When hcp Hf (10-16)[1-210] symmetric tilt grain boundary is calculated with RPBE (remark: the same calculation in r2SCAN missed its lab check), the specific grain boundary energy is 0.855 J m-2.